1. β-Si3N4(0001) facet functionalized with F at 6.0/nm² and NH at 6.0/nm², ligand transfer F* + SiHCl(CH3)2 → Cl* + SiHF(CH3)2, which hands Cl to a top Si atom (originally bonded to 3 N and 1 F), 1.50 nm² surface cell: r²SCAN+rVV10 (remark: not checked against measurements) energy of adsorption before the reaction step (negative if bound) -0.53 eV, overall reaction energy, separated reactants to separated products 0.26 eV, final-state energy before desorption, relative to the separated reactants -0.23 eV, E_des(product) 0.49 eV